Simulation summary

| formula | symmetry | system | functional | remark | result |
|---|---|---|---|---|---|
| K2TiAs2 | Ibam, No. 72 | point defect Nb_Ti, 1/6 substitution | DFT-HSE06 | - | calculated gap between filled and empty levels 0.473 eV; net spin moment of the cell 1 μB; largest spin moment on one atom 0.390 μB |
| CuPN2 | I-42d, No. 122 | point defect Cr_P, 1/8 substitution | BLYP | - | calculated gap between filled and empty levels 0.220 eV |
| In2Al2PAs3 | P3m1, No. 156 | point defect P_In^{0} (site 2 of 2), 32 atoms/cell | DFT-PBEsol | - | calculated gap between filled and empty levels 0.048 eV |
| SnSiGe2 | Pmc21 | neutral Si-on-Sn antisite (site 2 of 2), 32-atom cell | DFT-r2SCAN | - | calculated gap between filled and empty levels 0.179 eV |
| KFeFCl2 | P4/mmm, No. 123 | point defect Cs_K, 1/6 substitution | DFT-HSE06 | - | calculated gap between filled and empty levels 4.044 eV; net spin moment of the cell 0.000 μB; largest spin moment on one atom 3.515 μB |
| Pd3AgS4 | P42/m | neutral Pd vacancy (site 2 of 2), 32-atom cell | r²SCAN+rVV10 | - | calculated gap between filled and empty levels 0.000 eV |
| In4AlAs5 | Cm, No. 8 | point defect Al_In^{0} (site 1 of 2), 30 atoms/cell | DFT-PBEsol | - | calculated gap between filled and empty levels 0.066 eV |
| In5Al3As8 | R3m, No. 160 | point defect N_As (site 3 of 8), 1/24 substitution | DFT (LDA) | - | calculated gap between filled and empty levels 0.000 eV |
| Ge2Sb2SeTe4 | Cm, No. 8 | point defect Cd_Sb (next to 2 Se and 4 Te), 1/8 substitution | DFT-PBEsol | - | calculated gap between filled and empty levels 0.000 eV |
| FeNiSb6 | C2/m, No. 12 | point defect Sb_i^{0}, 32 atoms/cell | vdW-DF2 | - | calculated gap between filled and empty levels 0.000 eV |
| 3C-SiC | F-43m | Li substituting for Si, 1 in 27 | DFT-PBEsol | - | calculated gap between filled and empty levels 0.000 eV |
| Cd6HgSe3Te4 | Imm2, No. 44 | - | vdW-DF2 | - | calculated gap between filled and empty levels 0.000 eV |
| chalcopyrite AgInTe2 | - | point defect Rh_Ag, 1/10 substitution | DFT-PBEsol | - | calculated gap between filled and empty levels 0.000 eV |
| AuAg5Te8 | I-4, No. 82 | point defect Au_Ag^{0} (next to 4 Te), 28 atoms/cell | DFT-PBEsol | - | calculated gap between filled and empty levels 0.000 eV |
| In2Ga2PSb3 | P3m1, No. 156 | point defect In_Ga^{0} (next to 1 P and 3 Sb), 32 atoms/cell | DFT-HSE06 | - | calculated gap between filled and empty levels 0.085 eV |
| ScO | R-3m, No. 166 | point defect Ta_Sc (6-fold site), 3.85% Ta doping | TASK | - | calculated gap between filled and empty levels 0.000 eV |
| Zn7S3Se4 | R3m, No. 160 | point defect Bi_Se (site 2 of 4), 1/12 substitution | sX-LDA | - | calculated gap between filled and empty levels 0.000 eV |
| Zr2SnSiTe2 | P-4m2 | neutral Zr vacancy, 24-atom cell | DFT-HSE06 | - | calculated gap between filled and empty levels 0.000 eV |
| Mg3Zn3S4Se2 | P3m1 | Sb substituting for Zn (site 2 of 3), 1 in 12 | AM05 | - | calculated gap between filled and empty levels 0.080 eV |
| In3Ga3As2Sb4 | Pmm2, No. 25 | point defect Cd_Ga (site 1 of 3), 1/6 substitution | DFT-HSE06 | - | calculated gap between filled and empty levels 0.000 eV |
| CsZn4P2As | P4/mmm, No. 123 | point defect Al_Zn, 1/16 substitution | DFT-r2SCAN | - | calculated gap between filled and empty levels 0.000 eV |
| Ga4PAs3 | Pm, No. 6 | point defect As_i^{0}, 32 atoms/cell | DFT-PBEsol | - | calculated gap between filled and empty levels 0.000 eV |
| In4GaNAs4 | I-4 | neutral In-on-As antisite, 30-atom cell | DFT-HSE06 | - | calculated gap between filled and empty levels 0.075 eV |
| SiO2 | P6322, No. 182 | point defect H_O (site 1 of 2), 1/24 substitution | DD-r²SCANH | - | calculated gap between filled and empty levels 5.241 eV; net spin moment of the cell 1 μB; largest spin moment on one atom 0.224 μB |
| AgAlTe2 | I-42d, No. 122 | point defect Mo_Al, 1/8 substitution | DFT-PBEsol | - | calculated gap between filled and empty levels 0.000 eV |
| PbSn3Se4 | Cmmm, No. 65 | point defect S_Se (next to 1 Pb and 5 Sn), 1/16 substitution | DFT-HSE06 | doubtful: the cells may differ in a second way, such as a distortion that only some of them made, so their differences needn't come from the stated change | calculated gap between filled and empty levels 0.066 eV |
| Ag3AsS4 | Pmn21 | - | evGW0@PBEsol | - | calculated gap between filled and empty levels 0.871 eV |
| Ga5As2Sb3 | I-4m2, No. 119 | point defect Se_Sb (site 2 of 2), 1/9 substitution | DFT (LDA) | - | calculated gap between filled and empty levels 0.000 eV |
| SrCaAg2As2 | P-3m1 | neutral As interstitial, 24-atom cell | DFT (LDA) | - | calculated gap between filled and empty levels 0.000 eV |
| Ga6PAs4Sb | Cm, No. 8 | point defect Pb_Ga (site 1 of 6), 1/18 substitution | DFT (LDA) | - | calculated gap between filled and empty levels 0.000 eV |
| 1T-TiS2 | P-3m1 | Bi substituting for S, 1 in 18 | MS-PBEl | - | calculated gap between filled and empty levels 0.000 eV |
| ReOCl4 | I4, No. 79 | point defect N_O, 1/5 substitution | DFT-HSE06 | - | calculated gap between filled and empty levels 1.018 eV; net spin moment of the cell 4 μB; largest spin moment on one atom 0.426 μB |